formation of the neutral complex [Ge(C6H4O2)(H2O)] from [Ge(H2O)4]²⁺ and C6H4O2²⁻ with release of 3 H2O in aqueous solution, ligand, in any protonation state: catecholate by DLPNO-CCSD(T)/CBS//B3LYP-D4 plus ωB97M-V/SMD solvation with no outer waters (remark: the same calculation in ωB97M-V/SMD missed its lab check; the method's mean absolute error on like measurements is 9.5 log units) → log10 of the binding constant at 25 °C 54.7